First-principles data

We ran rev-vdW-DF2 on Ti(N(CH3)2) adsorbed on Al-terminated Al3Ti(110) precovered with 8.6 C per nm² (1.4 nm² cell) (remark: the surface itself rearranges; the layer rearranges into a lower form than its reference; the layer has a lower arrangement that the search missed; may include a further rebuilding of the surface) and found that its shortest bond from adsorbate Ti to surface Al is 2.60 Å, its shortest bond from adsorbate Ti to surface Ti is 3.15 Å, its shortest bond from adsorbate N to surface Al is 1.96 Å, its Ti-N bond length within the adsorbate is 2.14 Å and its C-N bond length within the adsorbate is 1.48 Å.